DFT (PBEsol) run on BaMgCu [P-6m2] finished: resistivity times mean free path, ρλ (mean over directions) = 16.59 10⁻¹⁶ Ω m², resistivity times mean free path, ρλ (in the basal plane) = 14.93 10⁻¹⁶ Ω m², resistivity times mean free path, ρλ (along c) = 21.32 10⁻¹⁶ Ω m², Poisson's ratio (Hill average) = 0.420
DFT (PBEsol) run on MgNi2Ga [No. 123] finished: resistivity times mean free path, ρλ (mean over directions) = 7.587 10⁻¹⁶ Ω m², resistivity times mean free path, ρλ (in the basal plane) = 7.162 10⁻¹⁶ Ω m², resistivity times mean free path, ρλ (along c) = 8.608 10⁻¹⁶ Ω m², Poisson's ratio (Hill average) = 0.336
DFT (PBEsol) run on Sc2SeP [No. 166] finished: resistivity times mean free path, ρλ (mean over directions) = 14.98 10⁻¹⁶ Ω m², resistivity times mean free path, ρλ (in the basal plane) = 12.76 10⁻¹⁶ Ω m², Poisson's ratio (Hill average) = 0.228, longitudinal speed of sound in a polycrystal = 6.418 km/s, transverse speed of sound in a polycrystal = 3.811 km/s, elastic Debye temperature = 471.6 K
DFT (PBEsol) run on TiZn2Sb [I-4m2] finished: resistivity times mean free path, ρλ (mean over directions) = 16.08 10⁻¹⁶ Ω m², resistivity times mean free path, ρλ (in the basal plane) = 14.57 10⁻¹⁶ Ω m², resistivity times mean free path, ρλ (along c) = 20.26 10⁻¹⁶ Ω m², Poisson's ratio (Hill average) = 0.242, longitudinal speed of sound in a polycrystal = 5.041 km/s, transverse speed of sound in a polycrystal = 2.940 km/s
DFT (PBEsol) run on MgRh2In [P4/mmm] finished: resistivity times mean free path, ρλ (mean over directions) = 12.57 10⁻¹⁶ Ω m², resistivity times mean free path, ρλ (in the basal plane) = 12.51 10⁻¹⁶ Ω m², resistivity times mean free path, ρλ (along c) = 12.68 10⁻¹⁶ Ω m², Poisson's ratio (Hill average) = 0.282, longitudinal speed of sound in a polycrystal = 5.308 km/s, transverse speed of sound in a polycrystal = 2.925 km/s
DFT (PBEsol) run on LuY2Cu [No. 123] finished: resistivity times mean free path, ρλ (mean over directions) = 12.41 10⁻¹⁶ Ω m², resistivity times mean free path, ρλ (in the basal plane) = 10.02 10⁻¹⁶ Ω m², resistivity times mean free path, ρλ (along c) = 23.70 10⁻¹⁶ Ω m², Poisson's ratio (Hill average) = 0.283, longitudinal speed of sound in a polycrystal = 3.584 km/s, transverse speed of sound in a polycrystal = 1.970 km/s
DFT (PBEsol) run on ZrPt2Ag [P4/mmm] finished: resistivity times mean free path, ρλ (mean over directions) = 16.38 10⁻¹⁶ Ω m², resistivity times mean free path, ρλ (in the basal plane) = 13.27 10⁻¹⁶ Ω m², resistivity times mean free path, ρλ (along c) = 30.79 10⁻¹⁶ Ω m², Poisson's ratio (Hill average) = 0.348
DFT (PBEsol) run on MgHf2Zn [No. 99] finished: resistivity times mean free path, ρλ (mean over directions) = 12.73 10⁻¹⁶ Ω m², resistivity times mean free path, ρλ (in the basal plane) = 10.49 10⁻¹⁶ Ω m², Poisson's ratio (Hill average) = 0.261, longitudinal speed of sound in a polycrystal = 3.921 km/s, transverse speed of sound in a polycrystal = 2.229 km/s, elastic Debye temperature = 274.4 K
DFT (PBEsol) run on Ba2ZnCd [No. 123] (remark: doubtful) finished: resistivity times mean free path, ρλ (mean over directions) = 14.55 10⁻¹⁶ Ω m²
DFT (PBEsol) run on ZrTiBSe [No. 160] finished: resistivity times mean free path, ρλ (mean over directions) = 15.71 10⁻¹⁶ Ω m², resistivity times mean free path, ρλ (in the basal plane) = 12.51 10⁻¹⁶ Ω m², resistivity times mean free path, ρλ (along c) = 32.19 10⁻¹⁶ Ω m², Poisson's ratio (Hill average) = 0.215, longitudinal speed of sound in a polycrystal = 6.728 km/s, transverse speed of sound in a polycrystal = 4.053 km/s
DFT (PBEsol) run on La2SbSe [R-3m] finished: resistivity times mean free path, ρλ (mean over directions) = 21.56 10⁻¹⁶ Ω m², resistivity times mean free path, ρλ (in the basal plane) = 23.23 10⁻¹⁶ Ω m², resistivity times mean free path, ρλ (along c) = 18.85 10⁻¹⁶ Ω m², Poisson's ratio (Hill average) = 0.275, longitudinal speed of sound in a polycrystal = 4.150 km/s, transverse speed of sound in a polycrystal = 2.313 km/s
DFT (PBEsol) run on ZrPtPdZn [No. 216] finished: resistivity times mean free path, ρλ (mean over directions) = 10.65 10⁻¹⁶ Ω m²